Calculated properties

At the r2SCAN+rVV10 level, 121Sb Mössbauer spectroscopy of C1 La4 Sb2 (space group I4/mmm) shows a Sb isomer shift δ (vs. InSb) of 1.36 mm/s, a Sb quadrupole interaction eQV_zz of 3.87 mm/s, an EFG V<sub>zz</sub> (Sb) of -8.82 ×10²¹ V/m² and an antimony electric field gradient (EFG) asymmetry parameter of 0.00.
According to r2SCAN+rVV10, 121Sb Mössbauer spectroscopy of Al2 As1 Sb1 (space group I-42d) has a Sb isomer shift δ (vs. InSb) of 1.56 mm/s, a Sb quadrupole interaction eQV_zz of 0.51 mm/s, an EFG V<sub>zz</sub> (Sb) of -1.16 ×10²¹ V/m² and an antimony electric field gradient (EFG) asymmetry parameter of 0.00.
According to DFT-r2SCAN, the 121Sb Mössbauer spectrum of Fe3Cr2Sb(PO4)6 (space group P1) has a Sb isomer shift δ (vs. InSb) of 9.33 mm/s, a Sb quadrupole interaction eQV_zz of 1.87 mm/s, an EFG V<sub>zz</sub> (Sb) of -4.26 ×10²¹ V/m² and an antimony electric field gradient (EFG) asymmetry parameter of 0.38.
According to DFT-r2SCAN, 121Sb Mössbauer spectroscopy of Ca2 La1 O6 Sb1 (space group R-3) has a Sb isomer shift δ (vs. InSb) of 8.12 mm/s, a Sb quadrupole interaction eQV_zz of 1.11 mm/s, an EFG V<sub>zz</sub> (Sb) of -2.52 ×10²¹ V/m² and an antimony electric field gradient (EFG) asymmetry parameter of 0.00.